With PBE, we obtain for a phosphorus atom occupying a selenium lattice site in chalcopyrite CuInSe2 (space group I-42d) (substituted fraction x = 1/16) a calculated highest occupied to lowest unoccupied eigenvalue gap of 0.000 eV. Calculations on neutral selenium on the tungsten site (site 2 of 3) in W3MoS5Se3 (space group P3m1) (supercell size: 36 atoms) with PBE+D3(BJ) yield a calculated highest occupied to lowest unoccupied eigenvalue gap of 0.000 eV. Calculations on a neutral missing arsenic atom (site 1 of 6) in indium aluminum arsenide InAlAs2 (space group P1) (supercell size: 24 atoms) with LDA yield a calculated highest occupied to lowest unoccupied eigenvalue gap of 0.000 eV. Calculations on a neutral missing germanium atom (site 4 of 7) in Ge7Si (space group R3m) (supercell size: 32 atoms) with optB86b-vdW yield a calculated highest occupied to lowest unoccupied eigenvalue gap of 0.000 eV.